{"compound": "Ir on Ta's site in amorphous Ru50Ta50", "system": "mean over sites", "method": "RPBE on r2SCAN geometries", "remark": "the same calculation in r2SCAN missed its lab check; a learned potential made the glass; only 1 site gave a value; sites were chosen for an easy hop of the host's atom", "relative activation energy for vacancy hopping vs Ta (barrier difference less binding) [eV]": 0.32}